Calculations on tetragonal GaFeNb4 (space group P4/mcc, tetragonal) with r²SCAN yield an elastic constant (C11) of 281 GPa, an elastic constant (C12) of 118 GPa, an elastic constant (C13) of 115 GPa, an elastic constant (C33) of 306 GPa, an elastic constant (C44) of 105 GPa and an elastic constant (C66) of 88.4 GPa.